Calculations on a film of Ru on Cd2SeTe(110) with r2SCAN with HSE06 band edges (remark: this method failed a lab check: a barrier's change between two contacts on one III–V crystal; this method failed a lab check: a barrier's change between two nitrides or other such compounds on Si or Ge) yield an E_c − E_F at the interface of -0.108 eV and an E_F − E_v at the interface of 1.20 eV.

Calculations on a film of Fm-3m Pb(111) on P-3m1 MgI2(0001) with r2SCAN+rVV10 (remark: this method failed a lab check: work of separation) yield an ideal work of separation of 0.245 J m⁻².

Calculations on Ge1 N4 Sn2 (space group Fd-3m) with r2SCAN yield a total magnetic moment per atom of 0.00 μB/atom.

Calculations on a film of I4/mmm KrF2(112) on Pnma AlO2H(100) with r2SCAN+rVV10 yield an ideal work of separation of 0.377 J m⁻², a shortest nearest-neighbour distance across the interface of 2.29 Å and an interfacial dipole energy of -0.0531 eV.

With r2SCAN+rVV10, we obtain for a film of Fm-3m Ir(100) on Fm-3m LiF(100) (remark: this method failed a lab check: work of separation) an ideal work of separation of 0.597 J m⁻².

Calculations on P63/mmc Zn(0001) on Pmc21 AlGaN2(110) [wurtzite (10-10)], fit 3 with r2SCAN+rVV10 yield a shortest nearest-neighbour distance across the interface of 1.97 Å and an interfacial dipole energy of 0.0546 eV.

With r2SCAN+rVV10, we obtain for a film of Fm-3m RbCl(100) on Cmce P(010) an ideal work of separation of 0.232 J m⁻², a shortest nearest-neighbour distance across the interface of 3.54 Å and an interfacial dipole energy of -0.280 eV.

With r2SCAN with HSE06 band edges, we obtain for a film of Ti5Ge3 on InGaAs2(001) (remark: this method failed a lab check: a barrier's change between two contacts on one III–V crystal; this method failed a lab check: a barrier's change between two nitrides or other such compounds on Si or Ge) an E_c − E_F at the interface of 0.0688 eV and an E_F − E_v at the interface of 0.450 eV.

With r2SCAN+rVV10, we obtain for Fm-3m NaCl(100) on I-4 ZnIn2Se4(001), fit 2 an ideal work of separation of 0.465 J m⁻², a shortest nearest-neighbour distance across the interface of 2.70 Å and an interfacial dipole energy of -1.16 eV.

With PBEsol, we obtain for Ti6IrGa (space group Pm-3) a bulk modulus B_0 of 148 GPa.

Calculations on I4/mmm Rb2HgO2(001) covered by Fm-3m CaS(100) with r2SCAN+rVV10 with HSE06 band edges yield a valence band offset ΔE_v (positive if lower in Rb2HgO2) of 1.81 eV and a conduction band offset ΔE_c (positive if lower in Rb2HgO2) of 1.81 eV.

With r2SCAN+rVV10, we obtain for a film of Pnma SrHfO3(010) on Amm2 BaTiO3(100) an ideal work of separation of 3.10 J m⁻², a shortest nearest-neighbour distance across the interface of 1.92 Å and an interfacial dipole energy of -2.79 eV.